First-principles data

crystal	space group	theory	remark	heat of formation [eV atom⁻¹]	experiment
orthorhombic Mg2H2GeO5	Imm2	PBEsol	-	-1.98	-
hexagonal NaNbNCl	P-6m2	PBEsol	-	-0.69	-
wurtzite BeS	P6_3mc	PET-OMAD-S+D3(BJ) (machine-learned potential)	-	-1.18	BeS (F-43m): formation enthalpy = -1.22 eV/atom (298 K)
LuIn2Si	P4/mmm	revTPSS	doubtful: it includes the strain energy of another functional's geometry	-0.33	-
tetragonal Cs3MnBr5	I4/mcm	r2SCAN	-	-1.92	-
rhombohedral CuInAsCl	R3m	MACE-MPA-0 (machine-learned potential)	-	-0.28	-
tetragonal Ba2ZrTiO6	P4/mmm	PBE	-	-3.18	-
Mg4SeTe3	P-4m2	MACE-MPA-0 (machine-learned potential)	-	-0.98	-
VW3Si8	Immm	PBE	-	-0.37	-
rhombohedral ordered GaTe0.5Se0.5	R3m	rSCAN	doubtful: it includes the strain energy of another functional's geometry	-0.54	-
trigonal In2AlGaN4	P3m1	PBE+D3(BJ)	doubtful: it includes the strain energy of another functional's geometry	-0.38	-
chalcopyrite CdSnP2	I-42d	r2SCAN	doubtful: it includes the strain energy of another functional's geometry	-0.17	formation enthalpy = -89.8 kJ/mol
hexagonal B2NAs	P-6m2	LDA	-	0.63	-
hexagonal PtSe	P6_3/mmc	SCAN	doubtful: it includes the strain energy of another functional's geometry	-0.04	-
monoclinic HfTiSi3Ge	Cm	LDA	doubtful: it includes the strain energy of another functional's geometry	-0.61	-
Li3In	Fm-3m	PBE	-	-0.25	-